Within r2SCAN, CdLiBO3 [P-1] is found to have a static dielectric constant of 7.5.
WHfSrO6 [P-31c] was studied in r2SCAN, where its mean on site force constant (Sr) equals 90 N/m, its mean on site force constant (Hf) equals 386 N/m, its mean on site force constant (W) equals 624 N/m and its mean on site force constant (O) equals 230 N/m.